First-principles data

At the MS-B86bl level, phosphorus incorporated on the nitrogen sublattice (6-fold site) in wurtsalt ZnZrN2 (substitution level 1/18) (remark: doubtful: it includes the strain energy of another functional's geometry) shows a ΔE_sub of 0.88 eV.
According to r2SCAN, V substituting for Hf in HfNiP in Pnma (1 in 8) has a ΔE_sub of 1.19 eV.
At the PET-MAD-S 1.6 (machine-learned potential) level, cadmium incorporated on the aluminum sublattice in Sc2GaAlN4 in P2/m (substitution level 1/4) shows a ΔE_sub of 5.11 eV.
According to HSE06, zinc incorporated on the indium sublattice in Fr2ScInBr6 in Fm-3m (substitution level 1/4) (remark: doubtful: it includes the strain energy of another functional's geometry) has a ΔE_sub of 1.36 eV.
According to vdW-DF-cx, arsenic incorporated on the tellurium sublattice (site 5 of 5) in Ge2Sb4Se3Te5 in Cm (substitution level 1/15) (remark: doubtful: it includes the strain energy of another functional's geometry) has a ΔE_sub of 0.28 eV.
At the r²SCAN+rVV10 level, titanium incorporated on the cadmium sublattice in stannite-type Cu2CdGeTe4 (substitution level 1/5) (remark: doubtful) shows a ΔE_sub of 0.08 eV.
At the HSE06 level, silicon incorporated on the gallium sublattice (site 2 of 3) in Ca2PtPd3Ga4 in C222 (substitution level 1/12) shows a ΔE_sub of 0.20 eV.
At the PBEsol level, cadmium incorporated on the thallium sublattice in TlSbP2S6 in P21 (substitution level 1/4) shows a ΔE_sub of 1.15 eV.
At the LDA level, As substituting for Ge in alpha-ThSi2-type LaGe2 in I41/amd (1 in 20) (remark: doubtful: it includes the strain energy of another functional's geometry) shows a ΔE_sub of -0.26 eV.
At the r2SCAN level, rhodium incorporated on the aluminum sublattice in RuAl2 in I4/mmm (substitution level 1/18) shows a ΔE_sub of 0.68 eV.
According to PBEsol, gold incorporated on the copper sublattice (next to 2 Al, 6 Cu, 2 Nb and 2 Ta) in TaNbCu3Al3 in P4mm (substitution level 1/12) has a ΔE_sub of -0.18 eV.
At the PBEsol level, yttrium incorporated on the uranium sublattice in U2Co2In in P4/mbm (substitution level 1/12) shows a ΔE_sub of -1.15 eV.
At the PBEsol level, Sn substituting for V in Ca3V2O8 in C2/m (1 in 8) (remark: doubtful: two programs disagree under PBEsol) shows a ΔE_sub of 6.88 eV.
According to PBEsol, Br substituting for S (site 1 of 2) in Pb7S3Se4 in C2/m (1 in 9) has a ΔE_sub of -0.01 eV.
According to PBEsol, arsenic incorporated on the bismuth sublattice in Pd3Bi3Sb in R-3 (substitution level 1/12) has a ΔE_sub of 0.27 eV.
At the PET-OMat-S (machine-learned potential) level, germanium incorporated on the aluminum sublattice (site 1 of 3) in TaRh4Al5 in P4/mmm (substitution level 1/20) shows a ΔE_sub of 1.72 eV.
According to LDA, tantalum incorporated on the zinc sublattice in wurtzite zinc selenide in P63mc (substitution level 1/24) (remark: doubtful: it includes the strain energy of another functional's geometry) has a ΔE_sub of 3.86 eV.
According to r²SCAN+D4, sulfur incorporated on the selenium sublattice in La6As3TeSe2 in P-1 (substitution level 1/6) (remark: doubtful: it includes the strain energy of another functional's geometry) has a ΔE_sub of -0.25 eV.
According to r2SCAN, phosphorus incorporated on the boron sublattice in Fe4CoB2Si in Fmmm (substitution level 1/8) has a ΔE_sub of 0.17 eV.
According to r²SCAN+rVV10, silicon incorporated on the germanium sublattice in TiNi3Ge2 in P63/mmc (substitution level 1/12) (remark: doubtful: it includes the strain energy of another functional's geometry) has a ΔE_sub of -0.56 eV.
At the r²SCAN+rVV10 level, lead incorporated on the gallium sublattice (site 4 of 7) in Ga7N3P4 in Cm (substitution level 1/21) (remark: doubtful: it includes the strain energy of another functional's geometry) shows a ΔE_sub of 3.27 eV.
According to HSE06, sodium incorporated on the tin sublattice in LiNbO3-type zinc metastannate in R3c (substitution level 1/8) (remark: doubtful: it includes the strain energy of another functional's geometry) has a ΔE_sub of 7.94 eV.
At the LDA level, mercury incorporated on the cadmium sublattice (site 4 of 7) in Cd7S6Se in P1 (substitution level 1/14) (remark: doubtful: it includes the strain energy of another functional's geometry) shows a ΔE_sub of 0.81 eV.
According to PBEsol, Zn substituting for In (12-fold site) in YAgIn5 in P4/mmm (1 in 20) has a ΔE_sub of 0.19 eV.
According to r2SCAN, molybdenum incorporated on the hafnium sublattice (site 1 of 3) in Hf5C4N in C2/m (substitution level 1/15) has a ΔE_sub of 3.07 eV.
According to PET-OMat-S (machine-learned potential), yttrium incorporated on the potassium sublattice in K2HfTaO6 in Fm-3m (substitution level 1/8) has a ΔE_sub of -7.10 eV.
According to PBEsol, iridium incorporated on the selenium sublattice (site 2 of 2) in beta-selenium dioxide (substitution level 1/8) (remark: doubtful: it includes the strain energy of another functional's geometry) has a ΔE_sub of 2.07 eV.
At the r2SCAN level, Fe substituting for Pd (site 2 of 2) in PtPd3Te8 in P-3m1 (1 in 9) shows a ΔE_sub of 1.28 eV.
According to LDA, zinc incorporated on the germanium sublattice (site 1 of 2) in Ti2Ge in P31m (substitution level 1/9) (remark: doubtful: it includes the strain energy of another functional's geometry) has a ΔE_sub of 2.06 eV.
According to r2SCAN, germanium incorporated on the nitrogen sublattice (next to 3 Ca, 2 Hf and 1 Zr) in Ca3HfZr2N6 in C2/m (substitution level 1/18) has a ΔE_sub of 6.33 eV.
At the r2SCAN level, manganese incorporated on the titanium sublattice in TiCo2NiSi5 in P3m1 (substitution level 1/4) (remark: doubtful: it includes the strain energy of another functional's geometry) shows a ΔE_sub of 1.07 eV.
According to PBEsol, aluminum incorporated on the silicon sublattice (site 2 of 3) in Si7CGe6 in R3 (substitution level 1/14) has a ΔE_sub of 0.23 eV.